Within a dielectric-dependent hybrid + SOC, the PbTiO₃/Sr₀.₅Pb₀.₅Hf₀.₂₅Ti₀.₇₅O₃ interface on a (001) SrTiO₃ substrate is found to have a valence band offset of PbTiO₃ with respect to Sr₀.₅Pb₀.₅Hf₀.₂₅Ti₀.₇₅O₃ of 0.102 eV, a calculated bandgap of PbTiO₃ of 2.410 eV and a calculated bandgap of Sr₀.₅Pb₀.₅Hf₀.₂₅Ti₀.₇₅O₃ of 2.606 eV.

Within r2SCAN+rVV10, the cubic LiZn(100)/tetragonal Ta₂Se(001) interface is found to have a work of interfacial separation of 0.67 J/m², a minimum interfacial distance of 2.45 Å and a work function of LiZn minus that of Ta₂Se of -0.38 eV.

Pnma IrGe(011) on P21/c Ba3As14(011) was studied in r2SCAN+rVV10, where its minimum interfacial distance equals 2.41 Å and its interfacial dipole equals 0.62 eV.

Within a dielectric-dependent hybrid + SOC, Ca0.5Pb0.5Zr0.25Ge0.75O3/LaAl0.75Y0.25O3 on LaAl0.75Y0.25O3(001) (remark: this method failed a lab check: barrier for electrons) is found to have a conduction band offset of LaAl₀.₇₅Y₀.₂₅O₃ with respect to Ca₀.₅Pb₀.₅Zr₀.₂₅Ge₀.₇₅O₃ of 1.809 eV.

Within r2SCAN+rVV10 with HSE06 band edges, Pnma SnS(100) on Fm-3m MgO(100) is found to have a valence band offset of SnS with respect to MgO of 1.79 eV and a conduction band offset of SnS with respect to MgO of -3.67 eV.

Within r2SCAN+rVV10, the cubic CdS(110)/tetragonal ZnSiAs₂(101) interface is found to have a work of interfacial separation of 0.88 J/m², a minimum interfacial distance of 2.24 Å and an interfacial dipole of 0.20 eV.

the WSe₂/PbI₂ vdW heterojunction was studied in r2SCAN+rVV10, where its interface binding energy equals 11.84 meV Å⁻², its interlayer spacing equals 3.656 Å and its interfacial dipole equals 0.04 eV.

the rhombohedral Ca₂AsI(10-14)/cubic Th₃P₄(100) interface was studied in r2SCAN+rVV10, where its work of interfacial separation equals 1.12 J/m², its minimum interfacial distance equals 2.93 Å and its interfacial dipole equals -0.04 eV.

Within r2SCAN+rVV10 with HSE06 band edges, P42/mnm TaO2(110) on I4/mmm Sr2ZnN2(001) (remark: this method failed a lab check: a barrier's change between two metals on one substrate) is found to have a Schottky barrier height for electrons of 1.25 eV and a Schottky barrier height for holes of 0.37 eV.

monolayer GeSe on TiC(100) was studied in r2SCAN+rVV10 with HSE06 band edges (remark: the sheet didn't stay whole; this method failed a lab check: a barrier's change between two contacts, against spectra), where its Schottky barrier height for electrons equals 1.536 eV and its Schottky barrier height for holes equals 0.335 eV.

Within r2SCAN+rVV10, TiN(001)/corundum-type Al₂O₃(11−20) (remark: this method failed a lab check: a work of adhesion's change between two substrates) is found to have a work of separation (WoS) of 0.93 J/m², a work of adhesion (capped at twice the metal surface energy) of 0.93 J/m² and a wetting angle of 118 °.

Within r2SCAN+rVV10, the PtTeSe/SnSe₂ vdW heterojunction is found to have an interface binding energy of 14.02 meV Å⁻², an interlayer spacing of 3.387 Å and an interfacial dipole of 0.088 eV.